{"compound": "melt-quenched amorphous InGaZnO4 (quench rate 3 K/ps)", "system": "O atom (bonded to 2 In and 1 Ga at 1.84 to 2.19 Å), non-defective cell, melt-quench realization 4", "method": "LAK on r²SCAN geometries", "remark": "such values missed their lab check; a learned potential made the glass", "¹⁷O quadrupolar coupling constant C_Q [MHz]": 3.97}
{"compound": "a-InGaZnO (In:Ga:Zn = 2:1:1)", "system": "O atom (bonded to 2 In and 1 Ga; 3.05 Å from the defect) at interstitial H (charge -1; as H on metal; nearest metals In at 1.7 Å, Zn at 2.3 Å, Ga at 3.0 Å, In at 3.4 Å and In at 3.4 Å)", "method": "LAK on r²SCAN geometries", "remark": "such values missed their lab check; a learned potential made the glass; usually not the lowest form at this charge", "¹⁷O quadrupolar coupling constant C_Q [MHz]": 4.18}
{"compound": "a-InGaZnO (In:Ga:Zn = 1:2:1)", "system": "O atom (bonded to 1 In and 2 Ga; 3.32 Å from the defect) at an O vacancy (charge 0; the missing O was bonded to 3 In and 1 Ga; nearest metals In at 1.3 Å, Ga at 2.0 Å, In at 2.4 Å, In at 2.5 Å and Zn at 3.1 Å)", "method": "LAK on r²SCAN geometries", "remark": "such values missed their lab check; a learned potential made the glass", "¹⁷O quadrupolar coupling constant C_Q [MHz]": 5.07}
{"compound": "a-InGaZnO (In:Ga:Zn = 3:1:2)", "system": "O atom (bonded to 2 In and 1 Zn at 1.90 to 2.06 Å), non-defective cell, melt-quench realization 3", "method": "r²SCAN with semicore states", "remark": "such values missed their lab check; a learned potential made the glass", "¹⁷O quadrupolar coupling constant C_Q [MHz]": 5.87}